Ge dangling bond backed by two Ge atoms and one Si atom near the interface of SiO2 on Si0.25Ge0.75(001) at its own lattice constant, 0.5 Å into the Si0.25Ge0.75 from interface 2, total charge 0, reaction: Ge• + NH3 → Ge-NH2 + H; HSE06 (remark: one path at one site in one model; the bonds that change differ from those named; the released atom ends up bonded, not free; an end point may not be fully relaxed; the reactants have a lower arrangement; not checked against measurements); energy of the initial state relative to the neutral dangling bond alone and NH3 in the gas 0.05 eV
C3≡Si• dangling bond near the Al2O3/4H-SiC(0001) interface, 0.8 Å into the 4H-SiC from interface 1, the Si face, (0001), of 4H-SiC against Al2O3, total charge 0, reaction: Si• + NH3 → Si-NH2 + H; LC-ωPBE (remark: one path at one site in one model; an end point may not be fully relaxed; the path dips below its start; not checked against measurements); energy of the initial state relative to the neutral dangling bond alone and NH3 in the gas 0.33 eV